DFT results

Q: What does HSE06 (relaxed in HSE06) give for O-site vacancy in amorphous quaternary In–Ga–Zn–O, In:Ga:Zn = 5:1:3 (168-atom sample no. 2) (remark: a learned potential made the glass; not checked against measurements; the highest saddle's energy is only estimated; corrected for the glass's own relaxation)?
A: The minimax barrier for long-range diffusion starting at the lowest-energy site, charge state +2 is 1.29 eV.

Q: What does r²SCAN+rVV10 give for the reaction O-MoCl4* + iPrOH → O-MoCl3(OiPr)* + HCl (co-reactant's ligand exchange; following O-H* + MoCl5 → O-MoCl4* + HCl; the grafted Mo is bonded to one O of the surface) on OH-terminated α-cristobalite SiO<sub>2</sub>(101), 4.9 single SiOH/nm² (1.63 nm² cell) (remark: this method missed its lab check on barriers)?
A: The transition-state energy relative to the adsorbed state is 0.82 eV, the energy of the transition state above the separated reactants is -0.44 eV, the reverse barrier from the adsorbed products is 0.01 eV and the max(E<sub>j</sub> − E<sub>i</sub>) over all states i and later states j of the reaction path, including the desorbed state is 1.30 eV.

Q: What does r²SCAN+rVV10 give for a freestanding ZrO<sub>2</sub> membrane with (-101) faces and 8 cation layers, derived from the monoclinic P21/c polymorph (with 1 H2O taken up on each face per 35 Å² cell) (remark: not checked against measurements)?
A: The layer-averaged cation Bader charge (cation layer 1 from the surface, mean of top and bottom) is 2.65 e, the layer-averaged cation Bader charge (cation layer 2 from the surface, mean of top and bottom) is 2.67 e, the layer-averaged cation Bader charge (cation layer 3 from the surface, mean of top and bottom) is 2.67 e and the layer-averaged cation Bader charge (cation layer 4 from the surface, mean of top and bottom) is 2.67 e.

Task: estimate the a collision-limit estimate on PBE0-D3(BJ) result for the gas-phase reaction Sb(NMe2) → Sb + NMe2 (remark: not checked against measurements; a ground state's spin is unsure).
Answer: log10 of the upper limit to the high-pressure-limit rate constant (s⁻¹) at 200 °C -4.2, log10 of the upper limit to the high-pressure-limit rate constant (s⁻¹) at 300 °C -0.7 and log10 of the upper limit to the high-pressure-limit rate constant (s⁻¹) at 400 °C 1.7

Q: What does r²SCAN+rVV10//rev-vdW-DF2 give for the splitting of Al(C<sub>2</sub>H<sub>5</sub>)I* into AlI* and C<sub>2</sub>H<sub>5</sub>* on the Al<sub>3</sub>Ta(110) surface with aluminum as the outermost layer (remark: the same calculation in rev-vdW-DF2 missed its lab check; the saddle has no imaginary mode on a rigid slab)?
A: The activation energy from the adsorbed reactant is 0.90 eV.

Q: What does RPBE//r²SCAN+rVV10 give for the reaction CH3* + H* → CH4(g) (recombinative desorption) at facing atoms of two dimer rows (Si-CH3 and Si-H) on otherwise clean Si(001)-2×1 (2.36 nm² cell) (remark: r2SCAN+rVV10 missed its lab check on barriers; a bare dimer is flat rather than buckled in some state; a state with two lone dangling bonds may have a lower, spin-polarized form)?
A: The forward reaction barrier, E<sub>a</sub>,fwd is 2.81 eV and the reverse barrier from the adsorbed products is 1.50 eV.

Q: What does HSE06 ΔSCF give for an O atom (bonded to 4 Al at 1.80 to 2.04 Å; 4.4 Å from the defect's centre; 4.1 Å into the amorphous Al2O3 from the interface) at an O vacancy (charge +2; 3.1 Å into the amorphous Al2O3 from the interface) in a stack of amorphous ZrO<sub>2</sub> film on amorphous Al<sub>2</sub>O<sub>3</sub> (remark: atoms' shifts narrowly missed their lab check; one small model of the interface; includes a wider rearrangement of the stack; atoms move off their sites; the defect has rebonded away from its first site; not converged with the cell's size)?
A: The defect-induced shift in the O 1s binding energy of the same atom is 1.09 eV.

Task: estimate the PBEsol on rescaled r²SCAN geometries result for a substrate-free layer, 1.08 nm thick, parallel to the (010) plane of PtSi in Pnma, #62 (6 atomic layers).
Answer: DOS at E<sub>F</sub> 0.355 states/(eV atom)

Q: What does binary-encounter-Bethe (BEB) theory on Hartree-Fock orbitals with an ωB97M-V threshold give for gaseous Bi(SiH3)2 (name: bis(silyl)bismuth) (remark: not checked against measurements)?
A: The total electron-impact ionization cross section Q<sub>ion</sub>(8 eV) is 0.0708 Å², the total electron-impact ionization cross section Q<sub>ion</sub>(10 eV) is 0.760 Å², the total electron-impact ionization cross section Q<sub>ion</sub>(12 eV) is 2.12 Å², the total electron-impact ionization cross section Q<sub>ion</sub>(15 eV) is 4.42 Å², the total electron-impact ionization cross section Q<sub>ion</sub>(20 eV) is 7.99 Å² and the total electron-impact ionization cross section Q<sub>ion</sub>(30 eV) is 12.3 Å².

Task: estimate the RPBE + transition-state theory with r²SCAN vibrations result for Al on Lu's site paired with one Lu vacancy in Al2Lu in Fd-3m (remark: the same calculation in r2SCAN missed its lab check on diffusion in compounds).
Answer: log10 of the defect diffusion coefficient in cm²/s at 300 °C -12.9

Task: estimate the optB88-vdW//rev-vdW-DF2 result for the transfer of one hydrogen atom from adsorbed CH<sub>3</sub>C(CH<sub>2</sub>)NH<sub>2</sub> to the Mo/N-terminated β-Mo<sub>2</sub>N(001) surface to leave adsorbed CH<sub>2</sub>C(CH<sub>2</sub>)NH<sub>2</sub> (remark: the same calculation in rev-vdW-DF2 missed its lab check).
Answer: activation energy from the adsorbed reactant 0.51 eV and TS energy vs. gas-phase reactant -1.64 eV

Task: estimate the ωB97X-D3(BJ) result for gaseous AlMe2(OSiMe3) (name: dimethyl(trimethylsiloxo)aluminium).
Answer: ZPE 5.108 eV

Task: estimate the r²SCAN+rVV10 result for one Ga atom on free-standing graphene with a Stone-Wales defect (remark: this method missed its lab check).
Answer: binding energy at the global-minimum site with respect to the free atom, positive if bound 1.62 eV, energy of the transition state for crossing the sheet, with the free atom as zero 3.43 eV, lowest-energy-site energy with respect to bulk gallium 1.41 eV, energy relative to bulk Ga at the transition state for passing through 6.46 eV, most favorable site energy, adatom on the perfect sheet as reference -0.64 eV and transition-state energy of through-layer migration, adatom on the pristine layer as reference 4.42 eV

Q: What does PBE0-D3(BJ)//ωB97X-D3(BJ) give for the gas-phase dissociation NHEt → NEt + H (parent molecule: ethylaminyl radical) (remark: not checked against measurements)?
A: The energy required to break the bond at T = 0 K is 3.56 eV.

Task: estimate the r2SCAN result for Pt_Ir at the unstable stacking fault along the 1/6[11-2] slip path on (111) in Ir in Fm-3m, #225 (remark: not checked against measurements).
Answer: segregation energy at the site closest to the fault plane (negative = bound) -0.173 eV and change in fault energy per 1% of sites, estimated for a dilute random solid solution -5.4 mJ/m²

Task: estimate the r²SCAN+rVV10 result for the monoclinic P21/c phase of ZrO<sub>2</sub> with 3.12% uncompensated vacancies on the O sublattice (clamped to the polar phase's (001) plane at 0% biaxial strain, in its own lowest orientation, Zr32O62 cell) (remark: not checked against measurements).
Answer: average low-frequency dielectric constant at constant strain 20.2, clamped out-of-plane static dielectric constant with the long axis normal to the film and the 2-fold axis in-plane 16.6, average high-frequency dielectric constant ε<sub>∞</sub> 5.52, smallest principal component of the clamped static dielectric tensor 16.4, intermediate principal clamped static permittivity ε^S 21.7 and highest principal static relative permittivity at constant strain 22.6